{"compound": "(101)-oriented alpha-cristobalite SiO2 with a silanol number of 4.9 OH/nm2 (all single silanols)", "system": "reaction O-GaMe2* + iPrOH → O-GaMe(OiPr)* + CH4 (co-reactant's ligand exchange; following O-H* + GaMe3 → O-GaMe2* + CH4; the grafted Ga is bonded to one O and one OH of the surface), A_cell = 1.63 nm²", "method": "transition-state theory on RPBE//r²SCAN+rVV10", "remark": "r2SCAN+rVV10 missed its lab check on barriers", "log10 of the rate constant of crossing the barrier in s⁻¹ (from the adsorbed state, 100 °C)": -0.1, "log10 of the rate constant of crossing the barrier in s⁻¹ (from the adsorbed state, 200 °C)": 2.6, "log10 of the rate constant of crossing the barrier in s⁻¹ (from the adsorbed state, 300 °C)": 4.5, "log10 of the rate constant of crossing the barrier in s⁻¹ (from the adsorbed state, 400 °C)": 5.7}